Nd₂V₂O₄(SeO₃)₄·H₂O [C2/c] | r²SCAN, of the electrons alone, at long wavelengths | index of refraction (n): 1.918 | n_max − n_min: 0.122
HfRhSi [P6̄2m] | a learned potential, harmonic, on a structure that the potential relaxed and DFT didn't | lowest Γ-point optical phonon frequency from a machine-learned potential (negative if imaginary): 85 1/cm | maximum phonon frequency at Γ from a machine-learned interatomic potential (no NAC): 375 1/cm | lowest cell-doubling zone-boundary phonon frequency (MLIP, imaginary modes shown as negative): 71 1/cm | wavenumber of the largest imaginary mode from a machine-learned force field (written as negative, 0 if absent): 0 1/cm | highest phonon wavenumber calculated with a machine-learning force field: 391 1/cm | first moment of the normalised phonon DOS from a machine-learned potential: 207 1/cm